compound & space group & case & theory & result \\
\hline
Co3Pd2CuSe8 & R3m & Bi substituting for Pd (4-fold site), 1 in 4 & SOGGA & N(E) within ~0.4 eV of EF 0.551 states/eV per atom \\
hexagonal Pt2B & P63/mmc, #194 & Br substituting for B, 1 in 8 & r2SCAN meta-GGA & N(E) within ~0.4 eV of EF 0.392 states/eV per atom \\
rhombohedral Sc5Hf3N8 & R-3m, #166 & B substituting for N (next to 3 Hf and 3 Sc), 1 in 16 & r2SCAN meta-GGA & N(E) within ~0.4 eV of EF 0.163 states/eV per atom \\
gamma′-TaCo3 & - & Bi substituting for Ta, 1 in 8 & HSEsol & N(E) within ~0.4 eV of EF 0.339 states/eV per atom \\
hexagonal dinickel germanide & P63/mmc, #194 & Al substituting for Ni (14-fold site), 8.33% Al & DFT (PBEsol) & N(E) within ~0.4 eV of EF 0.475 states/eV per atom \\
monoclinic Tl2WCl4Br2 & C2/m, #12 & - & DFT (PBEsol) & N(E) within ~0.4 eV of EF 0.763 states/eV per atom \\
tetragonal ScRu2Ga2 & P4/mbm, #127 & neutral vacant Sc site, 30-atom cell & HSE06 hybrid DFT & N(E) within ~0.4 eV of EF 0.242 states/eV per atom \\
trigonal Sc3AsS2 & P-3m1, #164 & P substituting for As, 1 in 4 & SOGGA & N(E) within ~0.4 eV of EF 0.412 states/eV per atom \\
MnFe6Pt3Ni4 & P4mm & Co substituting for Fe (site 4 of 6), 16.7% Co & DFT-LDA & N(E) within ~0.4 eV of EF 1.123 states/eV per atom; spin polarisation of the electronic states near the Fermi level -41.44 %; cell spin magnetic moment 22.15 μB; maximum site-projected spin moment 3.171 μB \\
triclinic MgAu8Al2 & P-1, #2 & Ga substituting for Al, 1 in 6 & HSE06 hybrid DFT & N(E) within ~0.4 eV of EF 0.207 states/eV per atom \\
orthorhombic Ti3GaO & Cmcm, #63 & Zr substituting for Ti (site 2 of 2), 1 in 18 & HSE12 & N(E) within ~0.4 eV of EF 0.416 states/eV per atom \\
cubic Ta2CrRu & Fm-3m, #225 & Cu substituting for Ru, 1 in 8 & HSE06 hybrid DFT & N(E) within ~0.4 eV of EF 0.211 states/eV per atom \\
tetragonal Nb2Ru4LiIn & P4/mmm, #123 & - & DFT-LDA & N(E) within ~0.4 eV of EF 0.785 states/eV per atom \\
tetragonal SrLaRh2N2 & P-4m2, #115 & neutral N self-interstitial, 24-atom cell & HISS & N(E) within ~0.4 eV of EF 0.310 states/eV per atom \\
NbWS4 & P1 & neutral W-on-Nb antisite, 36-atom cell & GFN1-xTB (tight binding) & N(E) within ~0.4 eV of EF 0.630 states/eV per atom \\
HfGeS & P4/nmm & - & DFT (PBEsol) & N(E) within ~0.4 eV of EF 0.194 states/eV per atom \\